First-principles data

compound  system  theory  remark  shortest Ag-F distance (center to ligand) [Å]  longest Ag-F distance (center to ligand) [Å]  F-Ag-F angle [degrees]
gaseous AgF2⁺  triplet, cation of: silver difluoride  ωB97X-D3(BJ)  a ground state's spin is unsure  1.933  2.354  180